Relaxed structures from a DFT study of interstitial O near the interface of SiO2 on 4H-SiC(11-20)

They can include metastable forms and reference structures, such as a clean host or a free molecule. Learned potentials proposed many of the starting structures, and made any amorphous part.

A periodic cell (C160H8O115Si212), relaxed in HSE06:
495
Lattice="10.6618 10.0772 0 -10.6618 10.0772 0 0.455 0.5969 26.1351" pbc="T T T"
C 1.296 9.329 0.243
Si 2.935 10.178 0.45
C 8.114 12.187 0.538
C -4.198 9.512 0.607
C 6.438 9.516 0.622
Si -7.852 10.216 0.632
C -7.825 12.139 0.6
C 2.832 12.119 0.564
C -2.53 12.184 0.553
C 4.606 7.031 0.686
C -6.1 7.072 0.666
C -0.556 7.238 0.726
Si -4.304 7.616 0.671
Si 6.375 7.612 0.682
Si -2.486 10.273 0.735
Si 8.136 10.282 0.733
Si 4.581 15.26 0.735
Si 1.034 2.621 0.78
C 0.942 4.517 0.795
C -4.317 4.59 0.836
Si 4.603 5.156 0.755
Si -0.727 5.357 0.803
Si 1.273 7.538 0.776
C -9.574 9.502 0.759
Si 1.01 12.661 0.794
Si -4.306 12.784 0.793
Si 6.34 12.799 0.776
C 0.942 14.573 0.815
Si -0.727 15.413 0.819
C -0.601 17.284 0.757
C -4.299 14.652 0.851
Si 1.184 17.736 0.907
O 0.348 9.991 0.96
Si -1.633 2.727 2.145
C 3.659 9.606 2.143
Si 0.136 0.163 2.233
C -3.374 7.107 2.228
C 7.287 7.109 2.242
Si 3.738 7.701 2.239
Si -1.591 7.783 2.239
C -6.975 9.608 2.201
C 9.028 9.652 2.244
Si -5.196 10.216 2.17
Si 5.451 10.217 2.157
Si -6.955 12.73 2.199
Si 3.698 12.729 2.176
Si -1.658 12.827 2.178
C 3.69 14.616 2.247
C 0.126 2.047 2.27
C 3.694 4.536 2.261
C -1.625 4.621 2.281
Si -3.403 5.224 2.321
Si 1.924 5.15 2.3
Si -6.934 7.705 2.256
C -1.733 9.661 2.34
C -5.19 12.104 2.275
C 5.464 12.104 2.259
C 0.093 12.191 2.345
C -1.634 14.708 2.302
Si 1.92 15.228 2.308
Si -3.405 15.304 2.336
Si -1.6 17.843 2.25
C 1.999 7.034 2.356
C 1.993 17.1 2.388
Si -0.031 10.349 2.464
C 6.354 9.614 3.725
Si 2.791 10.249 3.719
C -7.864 12.129 3.749
C 2.79 12.139 3.736
C 8.137 12.163 3.723
Si 1.017 2.675 3.8
C -4.307 4.568 3.82
C 1.023 4.559 3.826
Si -0.745 5.212 3.815
Si 4.581 5.198 3.796
C -6.044 7.09 3.781
C -0.739 7.112 3.787
C 4.618 7.099 3.777
Si -4.278 7.726 3.773
Si 1.036 7.717 3.81
Si 6.385 7.731 3.774
C -9.626 9.605 3.771
C -4.345 9.608 3.762
C 1.015 9.612 3.801
Si -7.854 10.238 3.755
Si -2.602 10.272 3.826
Si 8.13 10.27 3.763
C -2.545 12.168 3.755
Si -4.319 12.761 3.804
Si 1.016 12.79 3.836
Si 6.353 12.755 3.783
C -4.313 14.651 3.833
C 1.027 14.657 3.849
Si -0.744 15.296 3.831
Si 4.582 15.268 3.787
C -0.735 17.194 3.8
Si 1.046 17.793 3.836
Si 0.135 0.167 5.311
C 0.13 2.057 5.328
Si -1.643 2.692 5.294
C -1.639 4.579 5.336
C 3.688 4.573 5.326
Si -3.415 5.206 5.34
Si 1.916 5.204 5.343
C -3.403 7.102 5.316
C 1.924 7.101 5.339
C 7.258 7.105 5.317
Si -6.957 7.722 5.315
Si -1.635 7.734 5.322
Si 3.701 7.726 5.303
C -6.984 9.61 5.306
C -1.657 9.627 5.332
C 3.683 9.616 5.271
C 9.014 9.626 5.303
Si -5.219 10.243 5.307
Si 5.461 10.244 5.28
C -5.206 12.136 5.332
C 5.464 12.136 5.315
Si -6.98 12.76 5.301
Si -1.65 12.774 5.314
Si 3.687 12.758 5.291
C 3.692 14.648 5.323
C -1.641 14.66 5.348
Si -3.417 15.287 5.349
Si -1.633 17.813 5.325
Si 0.127 10.248 5.354
C 0.126 12.139 5.352
Si 1.923 15.289 5.358
C 1.931 17.18 5.362
C -6.071 7.099 6.845
C 4.586 7.103 6.839
Si -4.299 7.727 6.847
Si 6.36 7.729 6.844
C -4.315 9.616 6.843
C 6.349 9.617 6.827
Si -7.871 10.244 6.843
Si 2.799 10.245 6.829
Si 8.126 10.251 6.84
C -7.87 12.139 6.839
C 2.796 12.139 6.832
C 8.126 12.144 6.837
Si 1.016 2.687 6.865
C -4.305 4.575 6.869
C 1.024 4.576 6.874
Si -0.749 5.21 6.865
Si 4.58 5.207 6.858
C -0.743 7.106 6.856
Si 1.032 7.725 6.868
C -9.646 9.617 6.855
C 1.023 9.614 6.868
Si -2.541 10.251 6.864
C -2.54 12.144 6.853
Si -4.317 12.765 6.865
Si 1.019 12.767 6.879
Si 6.35 12.763 6.854
C -4.309 14.654 6.875
C 1.027 14.655 6.883
Si -0.748 15.29 6.873
Si 4.584 15.282 6.857
C -0.743 17.185 6.859
Si 1.032 17.807 6.876
C 0.124 2.067 8.405
Si -1.65 2.691 8.384
C -1.639 4.579 8.393
C 3.69 4.575 8.392
Si -3.413 5.209 8.397
Si 1.917 5.207 8.405
C -3.407 7.104 8.381
C 1.923 7.103 8.397
C 7.252 7.105 8.379
Si -6.964 7.725 8.376
Si -1.634 7.73 8.39
Si 3.697 7.725 8.372
C -6.98 9.614 8.379
C -1.647 9.619 8.393
C 3.685 9.614 8.369
C 9.011 9.62 8.379
Si -5.205 10.246 8.383
Si 0.129 10.25 8.403
Si 5.46 10.247 8.372
Si 10.787 10.251 8.391
C -5.207 12.14 8.399
C 0.125 12.143 8.415
C 5.459 12.141 8.39
Si -6.983 12.763 8.377
Si -1.65 12.769 8.394
Si 3.682 12.763 8.373
C -1.64 14.657 8.398
C 3.692 14.651 8.391
Si -3.415 15.287 8.4
Si 1.919 15.286 8.411
C 1.923 17.182 8.403
Si -1.636 17.809 8.389
Si 1.012 2.691 9.949
C -4.301 4.577 9.932
C 1.03 4.578 9.942
Si -0.744 5.21 9.922
Si 4.585 5.205 9.925
C -6.067 7.098 9.897
C -0.736 7.104 9.92
C 4.593 7.099 9.896
Si -4.294 7.728 9.913
Si 1.034 7.73 9.93
Si 6.367 7.729 9.91
C -9.651 9.624 9.929
C -4.317 9.618 9.919
C 1.015 9.621 9.935
C 6.345 9.619 9.911
Si -7.874 10.244 9.915
Si -2.541 10.248 9.924
Si 2.791 10.243 9.911
Si 8.12 10.249 9.914
C -7.878 12.136 9.902
C -2.545 12.143 9.928
C 2.787 12.136 9.899
C 8.118 12.144 9.921
Si -4.32 12.766 9.939
Si 6.344 12.766 9.933
C -4.302 14.654 9.935
C 1.03 14.655 9.946
Si -0.744 15.288 9.925
Si 4.587 15.282 9.924
C -0.737 17.183 9.919
Si 1.033 17.809 9.931
Si 1.014 12.768 9.954
C -3.379 7.106 11.438
C 7.282 7.106 11.435
Si -6.957 7.715 11.422
Si 3.706 7.714 11.423
C 3.678 9.604 11.447
C 9.005 9.624 11.447
Si 5.441 10.254 11.446
Si -6.996 12.759 11.431
Si 3.668 12.758 11.428
C 0.108 2.083 11.508
Si -1.661 2.693 11.458
C -1.628 4.581 11.452
C 3.696 4.564 11.458
Si -3.404 5.209 11.461
Si 1.93 5.211 11.475
C 1.932 7.105 11.457
Si -1.609 7.736 11.456
C -6.985 9.605 11.45
C -1.654 9.623 11.454
Si -5.222 10.253 11.451
Si 0.12 10.259 11.474
Si 10.779 10.261 11.469
C -5.22 12.145 11.478
C 5.443 12.145 11.474
C 0.11 12.158 11.511
Si -1.66 12.77 11.462
C 3.696 14.64 11.456
C -1.628 14.658 11.454
Si -3.404 15.286 11.462
Si 1.931 15.289 11.476
C 1.931 17.183 11.456
Si -1.611 17.815 11.453
C -6.01 7.037 12.889
C 4.652 7.037 12.892
Si -4.278 7.742 12.945
Si 6.385 7.742 12.942
C -7.931 12.114 12.907
C 2.733 12.113 12.904
C -4.284 4.572 13.012
C 1.081 4.624 13.046
Si -0.712 5.234 12.964
Si 4.598 5.16 13
C -0.706 7.115 12.998
Si 1.076 7.746 13.008
C -4.358 9.632 12.98
C 1 9.621 13.005
C 6.304 9.632 12.976
Si -7.9 10.235 12.981
Si -2.579 10.229 12.983
Si 2.766 10.234 12.981
Si 8.082 10.229 12.977
C -2.58 12.126 12.991
C 8.082 12.126 12.988
Si -4.333 12.765 13.031
Si 6.329 12.766 13.029
C -4.283 14.649 13.013
C 1.081 14.7 13.045
Si 4.598 15.238 12.998
Si -0.711 15.311 12.964
C -0.706 17.193 12.993
Si 1.073 17.824 13.003
C 0.996 19.7 13
Si 1.014 2.727 13.058
Si 1.016 12.803 13.058
Si -1.687 2.735 14.435
Si -6.807 7.687 14.381
Si 3.863 7.687 14.389
Si -7.094 12.675 14.427
Si 3.568 12.675 14.424
Si -1.684 12.811 14.434
C -1.628 4.615 14.47
Si -3.379 5.305 14.489
C -3.402 7.165 14.492
C 2.081 7.212 14.527
C 7.264 7.164 14.485
Si -1.642 7.705 14.519
C -6.951 9.529 14.474
C 3.716 9.528 14.476
C -1.675 9.56 14.462
C 8.986 9.56 14.456
Si 0.035 10.22 14.504
Si 10.694 10.222 14.499
C -1.625 14.691 14.47
Si -3.376 15.382 14.487
C 2.075 17.289 14.52
Si -1.639 17.781 14.515
C 0.058 2.043 14.586
C 3.725 4.501 14.582
Si 1.994 5.332 14.591
Si -5.222 10.226 14.564
Si 5.444 10.227 14.564
C -5.307 12.122 14.555
C 0.061 12.118 14.585
C 5.355 12.123 14.554
C 3.723 14.578 14.577
Si 1.992 15.408 14.588
H -2.167 9.936 15.366
H 8.493 9.936 15.36
H -7.785 12.165 15.627
H 2.876 12.165 15.623
O -5.911 7.272 15.716
O 4.766 7.277 15.724
O -4.237 5.014 15.848
O 0.959 5.067 15.816
O -0.965 6.927 15.842
O -7.607 9.485 15.781
O -4.469 9.472 15.816
O 3.058 9.488 15.782
O 6.203 9.475 15.815
O -5.182 12.771 15.849
O 5.475 12.773 15.849
O -4.231 15.091 15.847
O 0.962 15.142 15.815
O -0.962 17.002 15.837
O 0.559 19.547 15.848
Si -0.646 5.32 15.902
O 0.562 9.467 15.853
Si -0.644 15.395 15.902
Si 1.782 18.492 15.944
O 0.334 2.441 15.972
Si -4.379 7.828 15.955
Si 6.303 7.831 15.953
Si 1.788 8.417 15.953
O -2.203 12.421 15.956
O 8.457 12.423 15.958
O 0.338 12.518 15.969
Si -5.669 14.357 15.977
Si 4.986 14.358 15.976
Si -0.974 2.817 16.931
Si -0.969 12.889 16.928
O -1.058 4.434 17.205
O -1.053 14.506 17.206
O 1.677 7.634 17.349
O 1.657 17.699 17.332
O 4.368 4.587 17.419
O -3.759 7.5 17.417
O 6.97 7.505 17.398
O 4.346 14.67 17.411
O -0.967 2.09 18.335
O -0.962 12.143 18.324
Si -3.547 8.126 18.905
Si 7.192 8.116 18.892
Si 1.717 17.867 18.932
Si 1.71 7.807 18.951
O -2.097 8.855 18.972
O 8.611 8.906 18.967
Si -6.11 14.338 18.98
Si 4.527 14.353 18.975
O 5.86 9 19.146
O -4.842 9.074 19.147
O -7.372 8.032 19.215
O 3.277 8.066 19.258
O 0.585 8.906 19.341
O -6.607 12.851 19.279
O 3.922 12.917 19.299
O 6.092 14.352 19.34
O 0.622 18.989 19.344
O -4.555 14.429 19.382
O 3.791 10.454 19.617
O -7.007 10.418 19.658
O 1.382 6.484 19.83
O 1.381 16.536 19.798
Si -1.335 2.126 19.904
O 3.689 5.278 19.857
Si -6.286 9.021 19.865
Si 4.419 9.019 19.867
Si -1.349 12.182 19.887
O 3.749 15.43 19.866
Si -0.87 9.194 19.993
Si -0.825 19.3 19.998
O -3.549 7.065 20.111
O 7.285 7.052 20.092
O -2.898 12.542 20.103
O 7.773 12.529 20.139
O 1.732 2.057 20.256
Si -7.351 11.835 20.257
Si 3.305 11.808 20.263
O 1.707 11.995 20.286
O -1.014 10.725 20.442
O 9.711 10.756 20.451
Si -3.771 13.778 20.639
Si 6.864 13.757 20.63
O -0.496 3.218 20.739
O -0.486 13.257 20.719
Si 2.448 5.712 20.783
Si 2.452 15.778 20.757
Si 0.987 3.012 21.322
O -2.957 4.872 21.3
Si 0.996 13.034 21.297
O 1.762 14.451 21.338
O -2.871 14.928 21.309
O 1.711 4.444 21.436
O -0.985 8.391 21.379
O -6.091 8.633 21.42
O 4.617 8.648 21.426
O -0.928 18.51 21.395
Si -3.436 16.416 21.538
Si -3.564 6.339 21.552
O 5.812 13.305 21.744
O 3.738 11.842 21.815
O -6.92 11.889 21.808
O -4.811 13.32 21.764
O 5.687 6.322 22.041
O 3.049 6.61 21.99
O 2.966 16.69 21.999
O -5.077 6.319 22.133
Si 4.459 7.327 22.344
Si -6.3 7.349 22.38
O -2.666 7.025 22.696
Si -5.637 12.3 22.677
Si 5.013 12.283 22.68
O -2.551 17.093 22.706
O 1.019 2.323 22.796
Si -1.736 8.331 22.799
O 1.023 12.411 22.795
Si -1.664 18.436 22.822
O -4.747 11.013 23.005
O 5.936 11.025 23.024
O -2.656 9.601 23.148
O 8.01 9.584 23.157
O 4.542 7.753 23.892
O -6.286 7.862 23.909
Si -3.458 10.753 23.938
Si 7.236 10.761 23.944
O 8.137 12.11 23.935
O -0.633 8.155 23.959
O -2.562 12.102 23.972
O 4.528 12.985 24.04
O -0.621 13.871 24.047
O -0.527 18.346 23.979
O -0.589 3.792 24.089
O -6.102 12.983 24.05
Si 0.882 3.138 24.182
Si 0.866 13.256 24.158
O 2.232 14.142 24.335
O 2.252 4.013 24.371
O -3.046 4.554 24.462
O -3.057 14.63 24.473
Si -1.986 3.307 24.772
Si -1.993 13.383 24.779
Si 3.664 3.651 25.147
O 1.171 9.683 25.095
Si 3.631 13.757 25.122
Si -0.297 8.93 25.323
Si 4.079 8.22 25.35
Si -6.699 8.33 25.388
O 4.099 9.859 25.409
O -4.148 10.456 25.396
O 6.553 10.529 25.416
Si -0.347 19.038 25.421
Si -2.883 5.785 25.532
O -3.212 7.399 25.48
O 7.484 7.396 25.496
O -6.782 9.968 25.495
Si -2.873 15.852 25.546
O 0.783 2.439 25.644
O 4.358 5.061 25.571
O -1.375 10.117 25.57
O 9.171 10.1 25.553
O 0.772 12.562 25.612
O 4.33 15.165 25.552
O 0.981 20.009 25.551
O -1.277 5.648 25.714
O 2.619 7.529 25.663
H 6.022 12.975 25.742
O -1.266 15.696 25.72
O 2.48 17.801 25.729
H -4.623 12.947 25.762
H 1.927 5.495 26.056
H 1.917 15.566 26.075

A periodic cell (C160H8O115Si212, charge -1, net moment 1 μB), relaxed in HSE06:
495
Lattice="10.6618 10.0772 0 -10.6618 10.0772 0 0.455 0.5969 26.1351" pbc="T T T"
C 8.096 12.187 0.546
C 6.42 9.499 0.612
Si -7.868 10.221 0.638
C -7.839 12.144 0.602
C -2.555 12.155 0.557
C 2.816 12.218 0.555
Si 4.595 5.164 0.732
C 4.568 7.045 0.675
C -6.116 7.079 0.679
Si -4.327 7.616 0.695
Si 6.359 7.591 0.666
C -4.28 9.51 0.651
C 1.044 9.546 0.683
Si -2.567 10.266 0.738
Si 8.114 10.282 0.73
Si 4.554 15.267 0.737
Si 1.022 2.625 0.784
C 0.933 4.517 0.796
C -4.338 4.59 0.843
Si -0.741 5.335 0.824
C -0.609 7.194 0.78
C -9.588 9.507 0.764
Si -4.315 12.774 0.774
Si 1.014 12.793 0.821
Si 6.318 12.797 0.78
C -4.303 14.644 0.822
C 0.949 14.664 0.835
Si -0.726 15.43 0.805
C -0.618 17.301 0.751
Si 1.184 7.709 0.875
Si 1.173 17.739 0.905
Si -1.631 12.789 2.147
Si 0.122 0.163 2.235
Si -1.647 2.717 2.152
C -3.387 7.097 2.244
C 7.274 7.093 2.236
C -6.996 9.615 2.213
C -1.636 9.65 2.237
C 9.012 9.652 2.245
Si -5.224 10.221 2.181
Si 5.462 10.212 2.154
Si 0.142 10.274 2.201
Si -6.962 12.735 2.196
Si 3.679 12.709 2.161
Si -1.615 17.842 2.244
C 0.116 2.046 2.275
C 3.69 4.542 2.253
C -1.639 4.603 2.295
Si -3.416 5.213 2.327
Si 1.913 5.159 2.291
Si -6.943 7.714 2.264
Si 3.732 7.655 2.267
Si -1.61 7.764 2.257
C -5.202 12.106 2.271
C 5.456 12.096 2.263
C 0.134 12.151 2.318
C 3.686 14.612 2.261
C -1.63 14.688 2.282
Si 1.925 15.249 2.32
Si -3.403 15.283 2.316
C 1.98 7.031 2.364
C 3.786 9.499 2.416
C 1.988 17.118 2.395
C -4.303 9.608 3.736
C 6.367 9.604 3.74
C 2.795 12.124 3.75
C -2.525 12.156 3.735
C 8.129 12.155 3.733
Si 1.012 2.674 3.801
C -4.313 4.56 3.829
C 1.02 4.556 3.825
Si -0.749 5.205 3.82
Si 4.586 5.175 3.796
C -6.047 7.091 3.786
C -0.741 7.105 3.8
C 4.623 7.063 3.803
Si -4.281 7.724 3.776
Si 1.04 7.717 3.821
Si 6.383 7.718 3.773
C -9.638 9.606 3.777
C 1.021 9.605 3.759
Si -7.866 10.239 3.758
Si 2.786 10.238 3.781
Si -2.529 10.265 3.761
Si 8.13 10.264 3.772
C -7.871 12.13 3.751
Si -4.306 12.746 3.788
Si 6.344 12.745 3.785
Si 1.017 12.757 3.824
C -4.306 14.634 3.822
C 1.023 14.64 3.845
Si -0.746 15.283 3.814
Si 4.578 15.263 3.788
C -0.743 17.186 3.793
Si 1.037 17.795 3.837
Si 0.133 0.164 5.315
C 0.126 2.055 5.332
Si -1.647 2.687 5.297
C -1.642 4.573 5.343
C 3.688 4.56 5.329
Si -3.418 5.2 5.342
Si 1.917 5.197 5.341
C -3.404 7.097 5.32
C 1.926 7.093 5.349
C 7.259 7.096 5.319
Si -6.959 7.718 5.313
Si -1.634 7.728 5.323
Si 3.704 7.713 5.316
C -6.972 9.607 5.299
C -1.647 9.618 5.306
C 3.689 9.602 5.322
C 9.017 9.619 5.311
Si -5.196 10.238 5.288
Si 0.133 10.241 5.306
Si 5.463 10.235 5.289
C -5.199 12.129 5.322
C 5.463 12.127 5.323
Si -6.977 12.75 5.298
Si -1.643 12.763 5.297
Si 3.686 12.752 5.293
C 3.69 14.644 5.329
C -1.64 14.651 5.34
Si -3.414 15.276 5.34
Si -1.634 17.804 5.322
C 0.129 12.131 5.35
Si 1.917 15.278 5.353
C 1.927 17.173 5.361
C -6.072 7.095 6.847
Si -4.299 7.722 6.846
Si 6.362 7.721 6.846
C -4.309 9.611 6.835
C 6.353 9.61 6.837
Si -7.863 10.239 6.838
Si -2.533 10.246 6.84
Si 2.798 10.24 6.85
Si 8.127 10.245 6.844
C -7.868 12.132 6.838
C -2.536 12.139 6.842
C 2.796 12.134 6.84
C 8.125 12.138 6.843
Si 1.018 2.682 6.864
C -4.307 4.57 6.873
C 1.025 4.571 6.875
Si -0.749 5.205 6.866
Si 4.582 5.199 6.858
C -0.743 7.101 6.86
C 4.589 7.093 6.851
Si 1.033 7.723 6.868
C -9.64 9.612 6.855
C 1.021 9.611 6.852
Si -4.312 12.758 6.856
Si 1.019 12.759 6.874
Si 6.349 12.758 6.856
C -4.306 14.647 6.871
C 1.026 14.648 6.884
Si -0.748 15.282 6.865
Si 4.582 15.277 6.857
C -0.743 17.179 6.859
Si 1.032 17.801 6.875
C 0.126 2.063 8.406
Si -1.649 2.687 8.385
C -1.639 4.575 8.395
C 3.692 4.57 8.393
Si -3.413 5.205 8.397
Si 1.918 5.204 8.403
C -3.407 7.1 8.382
C 1.924 7.1 8.4
C 7.254 7.1 8.383
Si -6.963 7.721 8.376
Si -1.634 7.726 8.387
Si 3.699 7.721 8.378
C -6.975 9.61 8.377
C -1.647 9.615 8.38
C 3.686 9.609 8.386
C 9.015 9.616 8.383
Si -5.2 10.242 8.374
Si 0.129 10.246 8.388
Si 5.461 10.242 8.377
C -5.204 12.137 8.394
C 0.126 12.139 8.413
C 5.459 12.136 8.395
Si -6.98 12.758 8.374
Si -1.648 12.764 8.383
Si 3.682 12.759 8.375
C 3.692 14.648 8.394
C -1.639 14.652 8.394
Si -3.413 15.282 8.396
Si 1.918 15.282 8.408
C 1.924 17.178 8.405
Si -1.634 17.804 8.388
Si 0.129 20.324 8.389
Si 1.013 2.688 9.945
C -4.3 4.574 9.934
C 1.031 4.576 9.942
Si -0.743 5.208 9.921
Si 4.587 5.202 9.925
C -6.067 7.096 9.9
C -0.736 7.102 9.92
C 4.595 7.096 9.901
Si -4.293 7.726 9.911
Si 1.035 7.728 9.929
Si 6.369 7.726 9.913
C -9.648 9.62 9.929
C -4.315 9.616 9.914
C 1.014 9.62 9.929
C 6.347 9.616 9.917
Si -7.87 10.241 9.912
Si -2.539 10.246 9.912
Si 2.791 10.241 9.918
Si 8.123 10.246 9.915
C -7.876 12.133 9.901
C -2.543 12.141 9.92
C 2.787 12.134 9.904
C 8.119 12.141 9.924
Si -4.318 12.763 9.933
Si 6.344 12.763 9.935
C -4.3 14.652 9.934
C 1.03 14.653 9.946
Si -0.743 15.285 9.92
Si 4.587 15.28 9.925
C -0.736 17.18 9.921
Si 1.035 17.806 9.931
Si 1.014 12.765 9.951
C -3.378 7.105 11.438
C 7.283 7.106 11.442
Si -6.955 7.713 11.425
Si 3.707 7.714 11.425
C -6.983 9.604 11.449
C -1.654 9.622 11.447
C 9.007 9.623 11.45
Si -5.219 10.253 11.446
Si 5.442 10.252 11.45
Si -6.994 12.758 11.428
Si 3.668 12.758 11.431
C 0.11 2.081 11.504
Si -1.66 2.692 11.459
C -1.627 4.579 11.453
C 3.697 4.563 11.458
Si -3.403 5.208 11.461
Si 1.931 5.211 11.473
C 1.932 7.105 11.457
Si -1.609 7.736 11.453
C 3.678 9.604 11.454
Si 0.12 10.259 11.467
C -5.219 12.145 11.475
C 5.444 12.144 11.477
C 0.109 12.158 11.509
Si -1.66 12.769 11.453
C 3.697 14.64 11.458
C -1.627 14.657 11.451
Si -3.404 15.286 11.461
Si 1.931 15.288 11.476
C 1.932 17.182 11.459
Si -1.609 17.814 11.456
Si 0.12 20.336 11.466
C -6.009 7.038 12.894
C 4.652 7.038 12.895
Si -4.276 7.743 12.945
C -7.928 12.115 12.904
C 2.732 12.114 12.907
Si 1.017 2.727 13.047
C -4.283 4.573 13.013
C 1.082 4.625 13.043
Si -0.711 5.233 12.963
Si 4.598 5.161 13
C -0.705 7.115 12.995
Si 1.076 7.747 13.006
Si 6.385 7.743 12.95
C -4.357 9.633 12.977
C 0.998 9.622 13
C 6.304 9.633 12.981
Si -7.896 10.235 12.979
Si -2.579 10.23 12.975
Si 2.764 10.235 12.984
Si 8.082 10.229 12.98
C -2.582 12.127 12.978
C 8.083 12.127 12.992
Si -4.334 12.768 13.028
Si 6.328 12.767 13.03
C -4.283 14.651 13.013
C 1.081 14.703 13.046
Si 4.598 15.239 12.998
Si -0.711 15.313 12.962
C -0.705 17.194 12.998
Si 1.076 17.824 13.007
C 1 19.7 12.998
Si 1.015 12.804 13.057
Si -1.682 2.736 14.435
Si -6.8 7.69 14.39
Si 3.858 7.69 14.388
Si -7.093 12.678 14.425
Si 3.567 12.68 14.426
Si -1.688 12.815 14.417
C -1.626 4.616 14.47
Si -3.377 5.308 14.488
C -3.399 7.167 14.491
C 2.077 7.215 14.526
C 7.26 7.168 14.5
Si -1.64 7.706 14.515
C -6.946 9.532 14.473
C 3.712 9.532 14.479
C -1.675 9.562 14.455
C 8.988 9.561 14.457
Si 0.033 10.222 14.497
Si 10.696 10.226 14.491
C -1.626 14.694 14.464
Si -3.377 15.384 14.489
C 2.079 17.294 14.529
Si -1.64 17.781 14.52
C 0.064 2.047 14.569
C 3.724 4.503 14.581
Si 1.995 5.334 14.588
Si -5.216 10.23 14.563
Si 5.441 10.23 14.567
C -5.306 12.126 14.555
C 0.054 12.119 14.578
C 5.354 12.128 14.557
C 3.723 14.582 14.576
Si 1.992 15.412 14.592
H -2.168 9.939 15.358
H 8.499 9.94 15.361
H -7.783 12.165 15.623
H 2.875 12.172 15.627
O -5.898 7.282 15.725
O 4.756 7.277 15.723
O -4.233 5.018 15.847
O 0.962 5.074 15.814
O -0.963 6.93 15.838
O -7.602 9.495 15.779
O -4.459 9.479 15.814
O 0.561 9.472 15.846
O 3.057 9.487 15.787
O 6.197 9.48 15.818
O 5.475 12.781 15.85
O -4.232 15.09 15.848
O 0.959 15.143 15.817
O -0.965 17 15.842
O 0.563 19.561 15.843
O 0.361 2.453 15.945
Si -0.643 5.325 15.9
O -2.225 12.424 15.928
O -5.191 12.774 15.852
Si -0.647 15.391 15.903
Si 1.786 18.507 15.949
Si -4.362 7.836 15.961
Si 6.287 7.836 15.969
Si 1.784 8.418 15.957
O 8.483 12.418 15.965
O 0.318 12.517 15.965
Si -5.673 14.362 15.982
Si 4.986 14.368 15.975
Si -0.934 2.817 16.921
Si -1 12.881 16.916
O -1.044 4.433 17.202
O -1.069 14.498 17.198
O 1.657 17.742 17.348
O 4.363 4.61 17.418
O -3.708 7.519 17.412
O 6.901 7.524 17.437
O 1.659 7.637 17.352
O 4.343 14.705 17.4
O -0.863 2.081 18.318
O -1.044 12.112 18.292
Si -3.506 8.151 18.906
Si 7.113 8.153 18.93
Si 1.692 17.944 18.948
Si 1.709 7.815 18.957
O -2.076 8.918 18.986
O 8.556 8.899 18.986
Si -6.132 14.38 18.989
Si 4.537 14.385 18.966
O -4.828 9.061 19.116
O -7.399 8.115 19.242
O 3.275 8.081 19.241
O 5.809 9.088 19.171
O 4.14 12.866 19.24
O -6.765 12.954 19.3
O 0.573 19.057 19.331
O 0.593 8.917 19.355
O -4.575 14.367 19.373
O 6.09 14.537 19.356
O -6.893 10.496 19.621
O 3.647 10.463 19.706
O 1.389 6.485 19.833
O 3.642 15.373 19.844
O 1.353 16.629 19.819
Si -1.327 2.165 19.861
O 3.752 5.386 19.87
Si -6.258 9.062 19.861
Si 4.365 9.065 19.9
Si -1.354 12.218 19.874
Si -0.848 9.245 20.016
O 7.79 12.649 19.963
Si -0.877 19.332 20.002
O -3.476 7.113 20.128
O 7.151 7.092 20.136
O 1.761 12.296 20.122
O -2.905 12.532 20.143
Si 3.315 11.918 20.235
O 1.685 1.951 20.293
Si -7.378 11.848 20.269
O 9.611 10.786 20.448
O -0.95 10.783 20.45
O -0.506 13.367 20.594
Si 6.89 13.83 20.574
O -0.487 3.231 20.73
Si -3.794 13.764 20.658
Si 2.467 5.723 20.784
Si 2.409 15.843 20.774
Si 0.958 13.163 21.246
Si 0.989 2.988 21.319
O -2.909 4.902 21.29
O -2.949 14.959 21.317
O 1.775 4.394 21.367
O -0.97 8.451 21.408
O -6.048 8.687 21.414
O 4.575 8.657 21.446
O 1.647 14.608 21.42
O -0.962 18.548 21.4
Si -3.51 6.367 21.56
Si -3.51 16.441 21.581
O 5.9 13.288 21.69
O -6.951 11.892 21.82
O 3.722 12.014 21.786
O -4.832 13.288 21.774
O 3.006 6.616 22.026
O 3.011 16.76 21.968
O -5.031 6.373 22.124
O 5.639 6.363 22.164
Si -6.26 7.399 22.374
Si 4.395 7.371 22.407
O 0.984 12.374 22.614
O -2.591 7.005 22.715
Si -5.662 12.277 22.695
Si 5.004 12.389 22.671
O -2.572 17.111 22.708
O 1 2.333 22.804
Si -1.722 8.352 22.826
Si -1.707 18.466 22.826
O -4.81 10.973 23.041
O 7.941 9.601 23.146
O 5.845 11.073 23.053
O -2.728 9.557 23.154
O -6.267 7.897 23.908
O 4.411 7.865 23.938
Si 7.157 10.772 23.942
O -0.609 8.204 23.993
Si -3.515 10.706 23.978
O -2.647 12.055 24.004
O 8.079 12.109 23.956
O 4.628 13.222 23.985
O -0.56 18.383 23.971
O -0.624 3.777 24.09
O -6.132 12.988 24.052
O -0.505 13.544 24.057
Si 0.854 3.142 24.192
Si 1.081 12.84 24.203
O 2.221 4.022 24.373
O 2.158 14.133 24.372
O -3.064 4.563 24.469
O 2.325 11.634 24.462
O -2.965 14.578 24.454
Si -2.022 3.303 24.78
Si -1.911 13.294 24.757
Si 3.637 3.658 25.147
Si 3.596 13.822 25.077
Si -6.704 8.341 25.39
Si 3.979 8.338 25.413
Si -0.477 8.885 25.441
O -4.235 10.422 25.433
O 6.492 10.476 25.41
Si -0.364 19.056 25.42
Si -2.898 5.784 25.546
O -3.214 7.405 25.505
O 7.484 7.362 25.494
O 0.795 9.89 25.544
O -6.81 9.977 25.499
O 9.158 10.12 25.548
O 4.282 15.245 25.546
Si -2.836 15.811 25.518
O 4.321 5.077 25.559
O -1.633 10.013 25.555
O 3.948 9.952 25.57
O 0.968 20.023 25.554
O 0.764 2.444 25.653
O -1.291 5.639 25.728
O 2.478 7.753 25.706
H 6.01 12.965 25.743
O -1.224 15.685 25.686
O 2.471 17.818 25.724
O 0.625 12.612 25.837
H -4.651 12.94 25.756
Si 2.84 11.12 25.902
H 1.902 5.521 26.058
H 1.917 15.618 26.075
